Simulation summary

Within DD-r2SCANH with spin-orbit coupling, LaO₂TeY (Cmcm) is found to have a computed band gap of 2.81 eV.

Within the Bethe-Salpeter equation (on r2SCAN's bands, from G0W0's gap), CsB(OH)₄·2H₂O (P4̄2₁c) (gap: G0W0) is found to have a computed first bright exciton energy (based on the G0W0 gap) of 8.37 eV.